First-principles data

formula	symmetry	functional	volume per atom [Å3/atom]
Cr2NiO8Pa	I-4m2	r2SCAN+U	12.5
CuNbSi	P4/nmm	r2SCAN meta-GGA	13.9
MgSe8Sr3Y3	R-3m	r2SCAN+rVV10	27.7
Cs6O7Ti2	P21/c	r2SCAN meta-GGA	24.2